We ran PBE+D3(BJ) on 1T-SnS$_{2}$ and found that its calculated VBM–CBM gap is 1.14 eV. Experiment gives it a band gap of 2.28 eV (single crystal, 300 K, indirect, XPS and IPES).
When the Cd$_\text{Li}$ defect (site 1 of 2) in ordered Li$_{0.8}$Na$_{0.2}$F in I4/mmm, tetragonal (1 in 20) is calculated with MACE-MPA-0+D3(BJ) (machine-learned potential), the substitutional energy is 3.32 eV.